Calculated properties

Cs2NaRhF6 (space group Fm-3m), +1.5% biaxial strain in the (001) plane by r2SCAN => static relative permittivity 7
Zn5Se3STe (space group Cm), +2% biaxial strain in the (001) plane by PBEsol (remark: doubtful) => static relative permittivity 11
Ba2Ca2O2SeTe (space group P3m1) by PBEsol => static relative permittivity 11
Ba2LaTaO6 (space group R-3), -1% biaxial strain in the (0001) plane by PBEsol => static relative permittivity 66 [experiment: unstrained Ba(La0.5Ta0.5)O3 (alloy): static permittivity 37 (ceramic, microwave)]